Computed values

| Compound | Symmetry | Functional | Remark | Formation energy [eV/atom] |
|---|---|---|---|---|
| monoclinic Ga₃AlN₃Sb | No. 8 | SCAN | doubtful: it includes the strain energy of another functional's geometry | -0.25 |
| orthorhombic TiNbRh₄Al₂ | No. 25 | DFT (PBEsol) | - | -0.63 |
| trigonal BaLaAl₂Ge₂ | No. 164 | AM05 | doubtful: it includes the strain energy of another functional's geometry | -0.56 |
| rhombohedral SrSiF₆ (strontium fluorosilicate) | No. 148 | DFT (PBEsol) | - | -3.54 |
| tetragonal ordered HgS₀.₂₅Se₀.₅Te₀.₂₅ | No. 115 | DFT (PBEsol) | - | -0.18 |
| Mg2Al3InO8 | Cm | DFT (PBEsol) | - | -2.64 |
| PrAuSn | P63mc | optPBE-vdW | - | -0.86 |
| rhombohedral ordered Ca₂PCl₀.₅I₀.₅ | No. 166 | HSE06 hybrid DFT | - | -1.69 |